Computed values

* initially clean Nb(110) after adsorption of 13.0 F atoms per nm², removal of one surface atom as NbF5(g), 0.92 nm² cell: r2SCAN+rVV10 (remark: not checked against measurements; an upper bound) removal energy (at the easiest site found, with any ligands taken from the surface) 8.70 eV
* Ru(0001) with 1 ML of H in fcc sites, Ga atom (bonded to 3 Cl, and to Ru of the surface) of intact adsorbed GaCl3, coverage 0.99 per nm²: r2SCAN on r2SCAN+rVV10 geometries Bader charge of Ga (ground state) 1.45 e, Bader charge of Ga (with the core hole, counting its charge) 1.50 e, adsorbate's gain of Bader electrons with the core hole (which overstates the charge transfer) 0.79
* non-crystalline In–Ga–Zn oxide with [In]:[Ga]:[Zn] = 2:1:3, Zn atom (bonded to 4 O; 2.25 Å from the defect) at two interstitial H from a split H2 (charge 0; as one H on metal and a hydroxyl; the metals nearest to either H are Zn at 1.7 Å, Zn at 1.8 Å, Zn at 2.2 Å, In at 2.6 Å and In at 2.8 Å): LAK on r2SCAN geometries (remark: such values missed their lab check; a learned potential made the glass) quadrupole coupling C_Q of ⁶⁷Zn 14.7 MHz
* clean β-Ga2O3(010) surface, surface Ga atom (bonded to 3 O, and to F of the adsorbate; 0.1 Å below the adsorbate-free surface's top heavy atom; one of 3 alike) beside reacted NF3 (split into NO (with O from the slab, with no bond to the surface) and 3 × F (on Ga)), coverage 0.73 per nm²: HSE06 ΔSCF on r2SCAN+rVV10 geometries (remark: its lab check passed, but had no case like this; the surface is metastable, as it has a lower form; its calibration, in a metal, may not carry over; other products may be lower) core-level Ga 2p3/2 binding energy (from the vacuum level of the adsorbate-free surface, calibrated to one measured line) 1123.64 eV
* SiGe (F-43m) with Cd on 3.12% of the Si sites (7.3×10²⁰ cm⁻³), ordered alloy, periodic array of neutral dopants, at the undoped r2SCAN lattice, no spin-orbit coupling: TASK on r2SCAN geometries (remark: not checked against measurements; its carriers are neither clearly free nor bound; the valence band edge is ill-defined) calculated mean energy of the majority-spin impurity band in the gap (above the valence band edge) 0.10 eV, calculated bottom of the majority-spin impurity band in the gap (above the valence band edge) -0.09 eV, calculated top of the majority-spin impurity band in the gap (above the valence band edge) 0.37 eV, filling of the majority-spin impurity band in the gap 36 %, share on Cd of the majority-spin impurity band in the gap 11 %, share on Cd's neighbors of the majority-spin impurity band in the gap 29 %
* α-cristobalite SiO2(101) with 4.9 single silanols per nm², band of the Hf-Cl stretch of Cl bonded to Hf (one mode per cell) at the reacting site after the step B-O-H* + HfCl4 → B-O-HfCl3* + HCl (earlier: BCl3 binds at O-H and loses Cl as HCl, then H2O replaces the grafted group's Cl with OH, releasing HCl (twice)), 1.6 nm² cell: rev-vdW-DF2 (remark: the product may have lower forms) mean length of the stretching bonds 2.408 Å
* OH-terminated amorphous InGaZnO4 (6.9 OH nm⁻²), band of the antisymmetric deformation of CH3 bonded to C (6 modes per cell) at the reacting site before the step O-H* + O-SiH2(NHtBu)* → (O)2SiH2* + tBuNH2 (earlier: SiH2(NHtBu)2 binds at O-H and loses NHtBu as tBuNH2), 1.2 nm² cell: GGA-PBEsol (remark: not checked against measurements; one small patch, and a learned potential made the glass; rough, from few k-points) infrared intensity (per cell, summed over both in-plane directions) 14 km/mol
* Zr (space group P63/mmc), dissolved Cr: RPBE on r2SCAN geometries (remark: the same calculation in r2SCAN missed its lab check on differences between solutes) equilibrium activation energy of diffusion by vacancies, from its most stable site 2.79 eV
* the reaction Ir(MeCp)(chd)* → Ir(MeCp)* + chd* on Ir(211) precovered with 1.6 (MeCp) per nm², 1.82 nm² cell, chd: 1,3-cyclohexadiene: harmonic transition-state theory on optB88-vdW//rev-vdW-DF2 (remark: the same calculation in rev-vdW-DF2 missed its lab check on clean surfaces' barriers; an adsorbate's ring lies on the surface, and has nearly left its metal; may be too fast, as any rise to the separated fragments isn't counted) log10 of the forward rate constant in s⁻¹ (200 °C) 1.4, log10 of the forward rate constant in s⁻¹ (300 °C) 3.6, log10 of the forward rate constant in s⁻¹ (400 °C) 5.1
* clean Mo(110), one impact of a neutral 50 eV Ar atom, incident at 75° from the normal, on a line that passes 1.79 Å from Mo at the top and 1.24 Å from Mo at the top, slab at 0 K, depths below the host's highest atom, negative above it: r2SCAN molecular dynamics (remark: one trajectory, not a mean) distance from the projectile to its nearest atom (at 0.8 fs) 4.28 Å, distance from the projectile to its nearest atom (at 5 fs) 4.23 Å, distance from the projectile to its nearest atom (at 9.2 fs) 4.13 Å, distance from the projectile to its nearest atom (at 13.4 fs) 3.79 Å, distance from the projectile to its nearest atom (at 17.6 fs) 3.54 Å, distance from the projectile to its nearest atom (at 21.7 fs) 3.40 Å
* gas-phase ion-pair formation e⁻ + AsMe2(SiMe3) → AsMe2⁻ + SiMe3⁺ + e⁻: PBE0-D3(BJ)//ωB97X-D3(BJ) (remark: not checked against measurements) thermochemical threshold energy at 0 K 8.44 eV
* Si(100)-(2×1), with one NH2 and one H on each dimer, and every NH2 on the same side of the row, recoil ejection of H from the surface, kick along the outward normal to the H atom, which has 1 H-Si bond to the surface and lies 0.89 Å below the highest atom, 1.18 nm² cell at 0 K, one trajectory after a recoil of 3.684 eV: r2SCAN molecular dynamics greatest force pulling the H back 2.77 eV/Å, rise of the H at the greatest force 0.53 Å, angle of its flight from the normal (as the H comes clear) 25 degrees, kinetic energy of its lateral motion (as the H comes clear) 0.04 eV, kinetic energy of the slab (as the H comes clear) 0.03 eV, largest displacement in the slab (as the H comes clear) 0.08 Å
* additional bismuth atom in the amorphous Ta50C25N25 matrix, relaxed from the largest voids, mean over sites: RPBE on r2SCAN geometries (remark: not checked against measurements; a learned potential made the glass; an estimate, as the glass settled further at some sites) solution energy (against bulk Bi) 2.83 eV
* reaction intermediate (TiF4 + GeH2 → Ti(GeH2F)F3, insertion, gas phase), singlet, with both the old and the new bonds, off the path: ωB97M-V//ωB97X-D3(BJ) (remark: not checked against measurements) enthalpy at 298 K relative to the separated reactants -58.2 kJ/mol
* GaN (gallium nitride), Fe-As pair (FeGa–AsN), charge +1, spin 2, about C3v symmetry, nucleus: As with 1 Fe at 2.30 Å and 3 Ga at 2.32 Å, part of the defect, 2.3 Å from the atom with the most spin: r2SCAN on HSE06 geometries (remark: may be spin-contaminated; the isotropic part lacks core polarization; in a test radical the isotropic part was over 25% off the all-electron value) isotropic ⁷⁵As hyperfine coupling a 14.1 MHz, axial ⁷⁵As hyperfine coupling b (A∥ = a + 2b) -22.1 MHz
* an N vacancy with added H near the interface of Al2O3 on GaN(0001), 6.2 Å into the GaN from interface 2, the N face, (000-1), of GaN against Al2O3: HSE06 (remark: one site in one model; a metastable level; this method missed its lab check) transition level above valence band of GaN (+1/0) 1.97 eV